Calculated properties

At the RPBE + transition-state theory with r2SCAN vibrations level, a missing aluminum atom (v(Al)) in Al8Mo3 (C2/m) (cell with β = 101°) (remark: the same calculation in r2SCAN missed its lab check on diffusion in compounds; the path runs obliquely to this direction) shows a log10 of the defect's own diffusion coefficient in cm²/s at 300 °C (along c) of -11.7.
According to HSE06+rVV10 on r2SCAN+rVV10 geometries, free-standing monolayer 1H-MoS2 with Nb in place of one Mo (in a periodic sheet of 81 atoms) has a highest filled level relative to the vacuum of -6.37 eV and a lowest empty level relative to the vacuum of -6.03 eV.